DFT results

rhombohedral bismuth selenide [No. 166], iridium substituting for bismuth, 1 out of 14 / rVV10 / computed electronic gap between occupied and empty levels 0.074 eV